4H-SiC in P63mc, F on C's site next to Si on C's site, in its lowest form at each charge; DD-r²SCAN (remark: not checked against measurements); P_min (q = +3, EF at VBM), lowest principal value of the elastic dipole tensor Pij (P > 0 for expansion): 24.0 eV; intermediate principal component of the defect elastic dipole in charge state +3, Fermi energy at the valence-band maximum, positive for a defect that expands the host: 27.3 eV; largest principal value of the elastic dipole tensor in charge state +3 with the Fermi level at the VBM (positive for lattice expansion): 39.1 eV
C in Fd-3m, N(C)–S(C) center, most stable configuration of each charge state; r²SCAN; P_min (q = +1, EF at VBM), lowest principal value of the elastic dipole tensor Pij (P > 0 for expansion): 16.3 eV; intermediate principal component of the defect elastic dipole in charge state +1, Fermi energy at the valence-band maximum, positive for a defect that expands the host: 16.3 eV; largest principal value of the elastic dipole tensor in charge state +1 with the Fermi level at the VBM (positive for lattice expansion): 48.1 eV
wurtzite ZnO in P63mc, Na on Zn's site next to Na on Zn's site, in its lowest form at each charge; HSEsol (remark: not checked against measurements); P_min (q = -1, EF at VBM), lowest principal value of the elastic dipole tensor Pij (P > 0 for expansion): 9.1 eV; intermediate principal component of the defect elastic dipole in charge state -1, Fermi energy at the valence-band maximum, positive for a defect that expands the host: 11.8 eV; largest principal value of the elastic dipole tensor in charge state -1 with the Fermi level at the VBM (positive for lattice expansion): 12.4 eV
monoclinic HfO2, In(Hf)–H(i) center, most stable configuration of each charge state; HSEsol (remark: not checked against measurements); minimum principal component of the elastic dipole tensor for q = 0 (positive = expansive): 2.2 eV; second-largest principal component of the elastic dipole tensor for charge state 0 (positive if the defect expands the lattice): 4.9 eV; largest eigenvalue of the defect force-dipole tensor at charge 0 (positive when the defect expands the lattice): 8.0 eV
Ge, N(Ge)–V(Ge) center, most stable configuration of each charge state; r²SCAN; minimum principal component of the elastic dipole tensor for q = 0 (positive = expansive): -27.3 eV; second-largest principal component of the elastic dipole tensor for charge state 0 (positive if the defect expands the lattice): -18.1 eV; largest eigenvalue of the defect force-dipole tensor at charge 0 (positive when the defect expands the lattice): 0.6 eV
alpha-Al2O3 in R-3c, Ca on Al's site next to Ca on Al's site, in its lowest form at each charge; r²SCAN (remark: the supercell may bias an open shell's anisotropy; not checked against measurements); P_min (q = -1, EF at VBM), lowest principal value of the elastic dipole tensor Pij (P > 0 for expansion): 21.9 eV; intermediate principal component of the defect elastic dipole in charge state -1, Fermi energy at the valence-band maximum, positive for a defect that expands the host: 43.3 eV; largest principal value of the elastic dipole tensor in charge state -1 with the Fermi level at the VBM (positive for lattice expansion): 50.0 eV
MgO, N(O)–Na(Mg) center, most stable configuration of each charge state; HSE (remark: the supercell may bias an open shell's anisotropy; not checked against measurements); minimum principal component of the elastic dipole tensor for q = 0 (positive = expansive): 5.5 eV; second-largest principal component of the elastic dipole tensor for charge state 0 (positive if the defect expands the lattice): 8.1 eV; largest eigenvalue of the defect force-dipole tensor at charge 0 (positive when the defect expands the lattice): 12.3 eV
monoclinic ZrO2, Nb(Zr)–Si(Zr) center, most stable configuration of each charge state; r²SCAN (remark: the supercell may bias an open shell's anisotropy; not checked against measurements); P_min (q = -1, EF at VBM), lowest principal value of the elastic dipole tensor Pij (P > 0 for expansion): -15.9 eV; intermediate principal component of the defect elastic dipole in charge state -1, Fermi energy at the valence-band maximum, positive for a defect that expands the host: 4.4 eV; largest principal value of the elastic dipole tensor in charge state -1 with the Fermi level at the VBM (positive for lattice expansion): 9.0 eV